Simulation summary

| compound | symmetry | case | theory | remark | result |
|---|---|---|---|---|---|
| MgCd5S6 | Cm | -2.4% biaxial strain in the (010) plane | WC | - | computed E_g^dir 1.414 eV |
| RbCs4AuP2 | R-3m | - | HSE03 | - | computed E_g^dir 1.588 eV; direction-averaged hole mass m_h (harmonic mean) 0.844 m_0; polycrystalline shear modulus in the Voigt-Reuss-Hill approximation 6.09 GPa; VRH Young's modulus 16.29 GPa; C11 27.46 GPa; C12 15.46 GPa |
| Ba₂HfZrO₆ | Fm3̄m, No. 225 | -1% (001) biaxial strain | MACE-MPA-0+D3(BJ) (machine-learned potential) | - | lowest zone-center optical phonon frequency (negative if imaginary) -58.17 cm⁻¹ |
| K₅NaO₂S | Cm, No. 8 | - | DFT-PBEsol | doubtful | direction-averaged hole mass m_h (harmonic mean) 5.805 m_0 |
| ZrNiAl | P63/mmc | - | DFT-PBEsol | - | lowest zone-center optical phonon frequency (negative if imaginary) 116.8 cm⁻¹; 300 K lattice-scattering resistivity in the basal plane 38.70 μΩ-cm; ρ_c (phonon-limited, 300 K) 22.10 μΩ-cm; electron-phonon mass enhancement parameter λ 0.481; electronic mean free path at T = 300 K 4.790 nm |
| AgHS | Aem2, No. 39 | - | G0W0+BSE | - | refractive index at 589 nm including excitonic effects 2.440 |
| RbMgP | P4/nmm, No. 129 | - | DFT-PBEsol | - | ΔE_f -0.64 eV/atom |
| Rb₂SbF₅ | Cmcm, No. 63 | - | DFT-PBEsol | - | electron effective mass m* 1.06 m_0 |
| SiGe₃S₄Se₄ | P1, No. 1 | - | rVV10 | - | computed band gap 1.40 eV |
| MnFeInGa | Pmmm | - | hybrid DFT (HSE06) | doubtful | volume per atom 16.7 Å³ per atom |
| WTi₂Ru₅ | Fmm2, No. 42 | - | DFT-PBEsol | - | mean density of states in a window of roughly ±0.2 eV centred on E_F 1.019 states/eV per atom |
| Be4Te3Se | Amm2 | - | PET-MAD-S 1.6 (machine-learned potential) | - | volume per atom 22.2 Å³ per atom |
| ZrZnGe₂ | P4/nmm, No. 129 | - | SevenNet-l3i5 (machine-learned potential) | - | B_0 110 GPa |
| VMnIrNi | Pmmm, No. 47 | - | MACE-MPA-0 (machine-learned potential) | - | volume per atom 12.7 Å³ per atom |
| SrV2PdO8 | P-3 | - | r²SCAN+D3(BJ) | - | ΔE_f -2.18 eV/atom |
| Zr₃S₅Te | P3m1, No. 156 | under an applied pressure of 6 GPa | GFN1-xTB (tight binding) | doubtful: it relaxed to a cell whose proportions differ from the given one's by over 8% | computed band gap 0.06 eV |